compound & space group & theory & result \\
\hline
Y$_{2}$RhAl$_{8}$ & P4/mmm, tetragonal & DFT (r2SCAN) & wavelength of the reflectance dip 720 nm; reflectivity at the dip 54 % \\
Zn4Si2O7(OH)2·H2O & Imm2 & DFT (r2SCAN) & electron effective mass along [001] 0.42 m₀; effective mass of electrons along the crystallographic a axis 0.44 m₀; electron effective mass m$_{e}$* along the b direction 0.44 m₀ \\
ZnGaF$_{6}$ & R-3, rhombohedral & DFT (r2SCAN) & E$_{VBM}$ − E$_{VBM}$(opposite spin) 0.26 eV; opposite-spin CBM relative to the overall CBM 6.27 eV \\
Sc$_{2}$MgAg$_{3}$ & P-3m1, trigonal & DFT (r2SCAN) & cell volume per atom 19.3 A^3/atom \\
LuYN$_{2}$ & R-3m, rhombohedral & DFT (r2SCAN) & n(N 2p) per atom summed over filled states 4.2; VBM-referenced center of mass of the occupied N 2p partial DOS -2.14 eV \\
Sc$_{3}$Co$_{8}$Sn & P3m1, trigonal & DFT (r2SCAN) & Sc-projected spin moment magnitude from a calculation with spin-orbit coupling 0.37 μB; total spin magnetic moment with spin-orbit coupling 11.26 μB per formula unit \\
Sc4FeCu3 & P4/mmm & DFT (r2SCAN) & Sc 3d partial density of states at the Fermi level per eV per Sc atom 0.80; Fe 3d partial density of states at the Fermi level per eV per Fe atom 1.77; Cu 3d partial density of states at the Fermi level per eV per Cu atom 0.11 \\
FeTi$_{3}$Sn$_{2}$(PO$_{4}$)$_{6}$ & P1, triclinic & r2SCAN+U & elastic constant C$_{44}$ 36.3 GPa; elastic constant C$_{55}$ 36.6 GPa; elastic constant C$_{66}$ 46.1 GPa; elastic constant C$_{14}$ 2.9 GPa; elastic constant C$_{15}$ -1.0 GPa; elastic constant C$_{16}$ 0.7 GPa \\
Y$_{2}$CrN$_{4}$ & P2$_{1}$/m, monoclinic & DFT (r2SCAN) & E$_{form}$ -1.29 eV atom⁻¹ \\
Hf$_{3}$TiSb$_{2}$P$_{2}$ & P3m1, trigonal & DFT (r2SCAN) & elastic constant C$_{11}$ 191 GPa; elastic constant C$_{12}$ 79.2 GPa; elastic constant C$_{13}$ 95.0 GPa; elastic constant C$_{33}$ 215 GPa; elastic constant C$_{44}$ 117 GPa; elastic constant C$_{14}$ 4.5 GPa \\
Ba$_{2}$SmInTe$_{5}$ & Cmc2$_{1}$, orthorhombic & r2SCAN+rVV10 & VB1–VB2 splitting 0.00 eV \\
Cs2K2CdAs2 & R-3m & r2SCAN+rVV10 & electron effective mass m* 0.30 m₀ \\
Rb$_{2}$Mo$_{2}$O$_{7}$ & P-1, triclinic & DFT (r2SCAN) & E$_{form}$ -2.25 eV atom⁻¹ \\
C$_{14}$H$_{10}$N$_{4}$O$_{6}$S & P-1, triclinic & r2SCAN+rVV10 & E$_{form}$ -0.02 eV atom⁻¹ \\
Sr$_{3}$CaNb$_{2}$O$_{9}$ & P2$_{1}$/c, monoclinic & DFT (r2SCAN) & n(Nb 4d) per atom summed over filled states 2.6; VBM-referenced center of mass of the occupied Nb 4d partial DOS -3.15 eV; n(O 2p) per atom summed over filled states 5.1; VBM-referenced center of mass of the occupied O 2p partial DOS -1.64 eV \\
Ni$_{4}$ZnSi & C2/m, monoclinic & DFT (r2SCAN) & cell volume per atom 10.9 A^3/atom \\
Tl$_{4}$UPu$_{3}$Te$_{8}$ & R-3m, rhombohedral & r2SCAN+rVV10 & d$_{NN}$(U–Te) 3.14 Å; d$_{NN}$(Pu–Te) 3.15 Å; d$_{NN}$(Tl–Te) 3.45 Å \\
Y$_{4}$GeTe$_{2}$Se & P2/m, monoclinic & hybrid DFT (HSE06) & computed SOC-corrected band gap 0.00 eV \\
CaPdAl$_{3}$ & P2$_{1}$/m, monoclinic & DFT (r2SCAN) & CIE 1976 lightness 81; colour parameter a* -2; yellowness (b*) 3; CIELAB chroma 4 \\
Rb$_{2}$CoPt$_{2}$S$_{4}$ & C2/m, monoclinic & r2SCAN+rVV10 & average QTAIM atomic volume of Rb 27.2 Å3; average QTAIM atomic volume of Co 12.9 Å3; average QTAIM atomic volume of Pt 21.8 Å3; average QTAIM atomic volume of S 25.8 Å3 \\
La$_{5}$ZnAl$_{4}$ & P4/mmm, tetragonal & DFT (r2SCAN) & zinc electric field gradient (V$_{zz}$) 0.89 ×10²¹ V/m²; quadrupole asymmetry parameter for zinc 0.00; absolute value of eQV_zz/h at the zinc nucleus 2.62 MHz; highest nuclear quadrupole resonance frequency of zinc 0.787 MHz \\
Sc$_{5}$Pd$_{2}$Au & I4/mcm, tetragonal & DFT (r2SCAN) & d$_{NN}$(Sc–Pd) 2.77 Å; d$_{NN}$(Sc–Au) 3.00 Å \\
CoPd$_{2}$Se$_{4}$ & Imma, orthorhombic & DFT (r2SCAN) & optical reflectivity R at 450 nm 50 %; optical reflectivity R at 550 nm 53 %; optical reflectivity R at 633 nm 50 %; optical reflectivity R at 650 nm 50 % \\
Ba$_{2}$BiCmO$_{6}$ & P2$_{1}$/c, monoclinic & DFT (r2SCAN) & Cm 6d electron count per atom (filled states) 1.3; occupied Cm 6d band center relative to the VBM -3.35 eV; Cm 5f electron count per atom (filled states) 7.1; occupied Cm 5f band center relative to the VBM -1.12 eV; n(O 2p) per atom summed over filled states 5.0; VBM-referenced center of mass of the occupied O 2p partial DOS -2.72 eV \\
Sc$_{2}$Fe$_{2}$Ge$_{2}$C & C2/m, monoclinic & DFT (r2SCAN) & plasma energy 2.52 eV; root-mean-square Fermi velocity 3.20 ×10⁵ m/s; product of resistivity and mean free path 26.2 ×10⁻¹⁶ Ω m²; lowest plasma frequency ω$_{p}$ 1.86 eV; largest principal plasma frequency 3.05 eV; ρλ along the most favorable axis 18.3 ×10⁻¹⁶ Ω m² \\
C$_{4}$H$_{16}$Cl$_{6}$N$_{2}$Ti & Pnnm, orthorhombic & hybrid DFT (HSE06) & computed band gap 3.60 eV \\
In$_{15}$Bi & P-6m2, hexagonal & DFT (r2SCAN) & absorptive part of the interband relative permittivity at 3 eV 4.1; absorptive part of the interband relative permittivity at 5 eV 1.1 \\
TlSe-type In$_{0.5}$Ga$_{0.5}$Se & I4/mcm, tetragonal & r2SCAN+rVV10 & absolute value of eQV_zz/h at the gallium nucleus 5.41 MHz; highest nuclear quadrupole resonance frequency of gallium 2.70 MHz; selenium electric field gradient (V$_{zz}$) -15.9 ×10²¹ V/m²; quadrupole asymmetry parameter for selenium 0.66 \\
SrNi2Zn & R3m & DFT (r2SCAN) & real permittivity ε′ at 633 nm -0.19; optical dielectric constant (imaginary part, 633 nm) 14 \\
Tl$_{2}$Ce$_{2}$NpS$_{6}$ & C2/m, monoclinic & r2SCAN+rVV10 & d$_{NN}$(Np–S) 2.71 Å; d$_{NN}$(Ce–S) 2.83 Å; d$_{NN}$(Tl–S) 3.21 Å \\
KBa$_{2}$CoO$_{4}$ & I4/mmm, tetragonal & r2SCAN+U & hole effective mass in the ab plane 4.0 m₀; effective hole mass along the crystallographic c axis 3.5 m₀ \\
KVF$_{4}$ & Pna2$_{1}$, orthorhombic & hybrid DFT (HSE06) & computed band gap 3.63 eV \\